Computed values

| Formula | Symmetry | Theory | Mean Bader charge (Mg) [e] | Mean Bader charge (Ni) [e] | Mean Bader charge (Bi) [e] |
|---|---|---|---|---|---|
| Mg4NiBi | C2/c, No. 15 | r2SCAN | 1.42 | -3.29 | -2.37 |